DFT results

Formula  Space group  Theory  Real relative permittivity (n² − k²) at 633 nm  ε″(633 nm)
ZrInSn2 intermetallic  P4/mmm  r2SCAN  -12  30